| Crystal | Space group | Case | Method | Remark | Result |
|---|---|---|---|---|---|
| NbP (niobium phosphide) | I4₁md | freestanding 0.44 nm thick membrane with (112) surface orientation, made, 4 atomic layers thick, inequivalent surfaces, Nb termination on top | r²SCAN | - | broadened density of states at the Fermi level (EF in the band gap) 0.0383 states/(eV atom) |
| half-Heusler HfRuSb | - | - | PBEsol + Boltzmann transport with electron-phonon scattering | the same calculation in r2SCAN missed its lab check | phonon-limited electrical resistivity at 295 K 46.8 uOhm cm; λ_mfp at 295 K, from ρλ/ρe-ph 2.19 nm |
| diamond cubic Si | Fd-3m | B on Si's site next to In on Si's site, charge -1, spin 1/2, about C3v symmetry, nucleus: Si with 4 Si at 2.35 to 2.36 Å, 6.25 Å from the atom with the most spin, mean of 3 alike | r2SCAN on HSE06 geometries | - | site spin magnetisation (Voronoi-cell integration) 0.019 electrons |
| slab model of the monoclinic ZrO₂ (1̄11) surface (P21/c, free-standing, 8 cation layers) | - | O → 2 F substitution, 4 per 44 Å² on each side | r2SCAN+rVV10 | not checked against measurements | surface energy per unit area (mean of both faces, relative to the crystal and free HF and H2O at 0 K) -1.2 J m⁻²; energy with respect to the bulk monoclinic (P21/c) phase and isolated HF and H₂O molecules at 0 K -202.9 meV per cation; reaction energy ΔEr of the pristine film with HF, releasing H₂O, per O replaced by 2 F (negative if favourable) -1.755 eV; abs. face-to-face vacuum-level offset 0.00 eV; ionisation energy minus that of the adsorbate-free film (taken from the bulk valence band edge, mean of both sides) 2.36 eV |
| cubic boron nitride | - | O interstitial defect, q = +1, S = 1/2, n_def = 1 × 10²⁰ cm⁻³, no scattering by free electrons or holes | HSE06 (partly with r2SCAN force constants) + T-matrix and Boltzmann transport | the same calculation in r2SCAN missed its lab check on dopants that give free carriers; the defect's scattering is probably a little low; leaves out scattering by the defect's spin or reorientation; from a small supercell, whose images affect the defect strongly | lattice thermal conductivity κL at 300 K for a boundary mean free path of 20 nm 57.7 W/m·K; lattice thermal conductivity κL at 300 K for a boundary mean free path of 100 nm 143 W/m·K; lattice thermal conductivity κL at 300 K for a boundary mean free path of 1000 nm 282 W/m·K |
| clean W(110) | - | reaction Ta(NtBu)(NMe2)3 → Ta(NtBu)(NMe2)2* + NMe2* (Ta(NtBu)(NMe2)3 = (tert-butylimido)tris(dimethylamido)tantalum) at a full inhibitor layer of (dimethylamino)trimethylsilane (bound by SiMe3(NMe2) → SiC5H14N* + ½ H2; 2.0 per nm²), less one molecule per cell,, 1.48 nm² periodic slab, gas held at 10 Pa | transition-state theory on optB88-vdW//r2SCAN+rVV10 | not checked against measurements; with estimated vibrations | Arrhenius activation energy referenced to the adsorbed state at 250 °C 0.61 eV; log10(k/s⁻¹) from the adsorbed state at 250 °C 7.2; log kb (base 10, backward reaction, s⁻¹) at 250 °C 7.0; log₁₀ of the forward reaction rate per surface site (s⁻¹) at 250 °C, back reaction ignored 4.1 |
| 4H-SiC | P63mc | Mo on C's site, 4H polytype, hexagonal (h) C site, charge +2, Mo relaxed off the site, like an interstitial beside a vacancy, no free-carrier scattering, averaged over directions | HSE06 (partly with r2SCAN force constants) + T-matrix and Boltzmann transport | the same calculation in r2SCAN missed its lab check on dopants that give free carriers; the defect's scattering is probably a little low; from a small supercell, whose images affect the defect strongly | phononic thermal conductivity at 300 K with 1 × 10¹⁷ defects per cubic centimeter 468 W/m·K; lattice thermal conductivity (LTC) with 1 × 10^18 defects/cm^3 at T = 300 K 439 W/m·K; phonon contribution to the thermal conductivity at 300 K with 1 × 10¹⁹ defects per cm³ 305 W/m·K; lattice thermal conductivity at 300 K for a defect concentration of 1 × 10²⁰ cm⁻³ 127 W/m·K |
| bare amorphous InGaZnO4 | - | reaction AlMe2* → AlMe* + Me* (further dissociation; following AlMe3 → AlMe2* + Me*; the grafted Al is bonded to two O of the surface), 1.16 nm² surface cell | r2SCAN+rVV10 | not checked against measurements; one patch of a glass that a learned potential made | reaction energy, E(products) − E(reactants) -0.50 eV |